compound; space group; theory; result
C12H8B2Br2O2; P21/c; r2SCAN+rVV10; "C44 7.0 GPa; C55 13.0 GPa; C66 2.1 GPa; C15 -3.4 GPa; C25 1.5 GPa; C35 1.6 GPa"
Sr₃AlP₃; Cmce, No. 64; r2SCAN+rVV10; "C11 98.0 GPa; C12 33.5 GPa; C13 24.9 GPa; C22 84.9 GPa; C23 37.7 GPa; C33 105 GPa"
UFe₂P₂; I4/mmm, No. 139; DFT-r2SCAN; "C11 269 GPa; C12 84.2 GPa; C13 81.3 GPa; C33 216 GPa; C44 106 GPa; C66 62.2 GPa"
Ba5In4Te4Se7; Imm2; r2SCAN+rVV10; "C44 6.0 GPa; C55 17.4 GPa; C66 24.1 GPa"
H-type La₂Si₂O₇; P1̄, No. 2; DFT-r2SCAN; "C24 2.2 GPa; C25 4.7 GPa; C26 -1.4 GPa; C34 -14.5 GPa; C35 7.4 GPa; C36 3.8 GPa"
BaCu₃Al₂; Cmcm, No. 63; DFT-r2SCAN; "C44 53.6 GPa; C55 30.4 GPa; C66 28.7 GPa"
Cd₄Te₂SeS; I4̄2m, No. 121; r2SCAN+rVV10; "C11 61.3 GPa; C12 44.5 GPa; C13 43.9 GPa; C33 58.7 GPa; C44 19.3 GPa; C66 21.5 GPa"
Ca₅Ag₄; C2/m, No. 12; DFT-r2SCAN; C46 1.7 GPa
y-Y₂Si₂O₇; -; DFT-r2SCAN; "C44 68.9 GPa; C55 51.1 GPa; C66 102 GPa; C15 -15.3 GPa; C25 -21.6 GPa; C35 7.5 GPa"
C₁₆H₁₂Cl₂CoN₈; P1̄, No. 2; r2SCAN+rVV10; "C24 0.4 GPa; C25 1.1 GPa; C26 -8.7 GPa; C34 0.4 GPa; C35 6.3 GPa; C36 0.4 GPa"
Ni₇Rh₃; C2/m, No. 12; DFT-r2SCAN; "C11 380 GPa; C12 178 GPa; C13 120 GPa; C22 309 GPa; C23 178 GPa; C33 384 GPa"
SrTeO₃; P2₁/c, No. 14; DFT-r2SCAN; C46 -2.8 GPa